Simulation summary

Task: estimate the r2SCAN molecular dynamics result for the recoil ejection of Si from the surface of bare Si(111), with adatoms and rest atoms (2×2) (kick along the outward normal to the Si atom, which has 3 Si-Si bonds to the surface and lies 0.70 Å below the highest atom, 1.54 nm² cell at 0 K) (remark: this method missed its lab check on differences between elements' cohesive energies).
Answer: minimum recoil kinetic energy needed to escape the surface 7.44 eV and ratio of the recoil energy threshold to the removal energy with atoms held fixed 1.14

Task: estimate the r2SCAN molecular dynamics result for the recoil ejection of O from the surface of bare amorphous HfO2 (PKA: outermost O with 2 O–Hf bonds to the surface, direction: outward normal, cell: 1.19 nm², temperature: 0 K) (remark: not checked against measurements; a learned potential made the glass).
Answer: minimum recoil kinetic energy needed to escape the surface 10.2 eV and ratio of the recoil energy threshold to the removal energy with atoms held fixed 1.06

Task: estimate the r2SCAN molecular dynamics result for the recoil ejection of Br from the surface of initially bare Cu(111), then modified (added Br: 9.1 per nm²) (kick along the outward normal to the Br atom, which has 1 Br-Cu bond to the surface and is outermost, 0.66 nm² cell at 0 K) (remark: this method missed its lab check on differences between elements' cohesive energies).
Answer: minimum recoil kinetic energy needed to escape the surface 2.89 eV and ratio of the recoil energy threshold to the removal energy with atoms held fixed 1.23

Task: estimate the r2SCAN molecular dynamics result for the recoil ejection of N from the surface of bare cubic TaN(100) (PKA: outermost N with 5 N–Ta bonds to the surface, direction: outward normal, cell: 0.77 nm², temperature: 0 K) (remark: not checked against measurements; r2SCAN probably overstates the slab's magnetism).
Answer: minimum recoil kinetic energy needed to escape the surface 7.78 eV and ratio of the recoil energy threshold to the removal energy with atoms held fixed 1.05

Task: estimate the r2SCAN molecular dynamics result for the recoil ejection of O from the surface of bare MgO(100) (kick 25° from the outward normal at a random open azimuth to the O atom, which has 5 O-Mg bonds to the surface and is outermost, 1.41 nm² cell at 0 K) (remark: not checked against measurements).
Answer: minimum recoil kinetic energy needed to escape the surface 12.5 eV and ratio of the recoil energy threshold to the removal energy with atoms held fixed 1.32

Q: What does r2SCAN molecular dynamics give for the recoil ejection of GeH2 from the surface of H-passivated Si0.5Ge0.5(100)-2×1 (one H on every dimer atom) after an uptake of 0.8 HF/nm² (kick along the outward normal to the group GeH2 as a whole, which has 1 Ge-Si and 1 Ge-Ge bonds to the surface and whose Ge lies 1.38 Å below the highest atom, 1.22 nm² cell at 0 K) (remark: not checked against measurements)?
A: The minimum recoil kinetic energy needed to escape the surface is 5.25 eV and the ratio of the recoil energy threshold to the removal energy with atoms held fixed is 1.21.

Task: estimate the r2SCAN molecular dynamics result for the recoil ejection of AlF from the surface of fluorinated α-Al2O3(0001), with 15.3 bridging F per nm² (kick along the outward normal to the group AlF as a whole with ligands that it shared with its neighbours, which has 3 Al-O, 2 Al-F and 1 F-Al bonds to the surface and whose Al lies 0.84 Å below the highest atom, 1.37 nm² cell at 0 K) (remark: not checked against measurements; may be off, as the trajectory didn't conserve energy well; it probably has to squeeze past another atom; the threshold for a recoil of one of its atoms alone could be quite different).
Answer: threshold recoil energy (at which the Al leaves as AlF3) 7.06 eV

Task: estimate the r2SCAN molecular dynamics result for the recoil ejection of C from the surface of bare TiC(100) (kick along the outward normal to the C atom, which has 5 C-Ti bonds to the surface and is outermost, 0.75 nm² cell at 0 K) (remark: not checked against measurements).
Answer: minimum recoil kinetic energy needed to escape the surface 9.33 eV and ratio of the recoil energy threshold to the removal energy with atoms held fixed 1.04

Q: What does r2SCAN molecular dynamics give for the recoil ejection of O from the surface of bare NiO(100) (kick along the outward normal to the O atom, which has 5 O-Ni bonds to the surface and is outermost, 1.38 nm² cell at 0 K) (remark: not checked against measurements)?
A: The minimum recoil kinetic energy needed to escape the surface is 7.27 eV and the ratio of the recoil energy threshold to the removal energy with atoms held fixed is 1.05.

Task: estimate the r2SCAN molecular dynamics result for the recoil ejection of OH from the surface of β-Si3N4(0001) with 6.0 OH and 6.0 NH per nm² (kick along the outward normal to the group OH as a whole, which has 1 O-Si bond to the surface and whose O is outermost, 1.50 nm² cell at 0 K) (remark: not checked against measurements; the threshold for a recoil of one of its atoms alone could be quite different).
Answer: minimum recoil kinetic energy needed to escape the surface 6.83 eV and ratio of the recoil energy threshold to the removal energy with atoms held fixed 1.15

Task: estimate the r2SCAN molecular dynamics result for the recoil ejection of C from the surface of bare WC(0001), ending in W (C sitting 1.35 Å below the top atom, 6-fold coordinated to substrate W, kicked straight out along the normal, lateral cell area 0.88 nm², 0 K) (remark: not checked against measurements; r2SCAN probably overstates the slab's magnetism; it probably has to squeeze past another atom).
Answer: minimum recoil kinetic energy needed to escape the surface 12.2 eV and ratio of the recoil energy threshold to the removal energy with atoms held fixed 1.17

Task: estimate the r2SCAN molecular dynamics result for the recoil ejection of H from the surface of α-cristobalite SiO2(101) with 2.4 OSiMe3 and 2.4 OH per nm² (outermost H coordinated to 1 C of the surface, kicked straight out along the normal, lateral cell area 1.63 nm², 0 K) (remark: not checked against measurements).
Answer: minimum recoil kinetic energy needed to escape the surface 4.89 eV and ratio of the recoil energy threshold to the removal energy with atoms held fixed 1.02

Task: estimate the r2SCAN molecular dynamics result for the recoil ejection of Cl from the surface of initially bare TiN(100), then modified (N replaced by 3 Cl: 2.8 per nm²) (PKA: outermost Cl with 2 Cl–Ti bonds to the surface, direction: outward normal, cell: 0.71 nm², temperature: 0 K) (remark: not checked against measurements; the fragment may still share charge with the slab where its flight was stopped).
Answer: minimum recoil kinetic energy needed to escape the surface 6.81 eV and ratio of the recoil energy threshold to the removal energy with atoms held fixed 1.38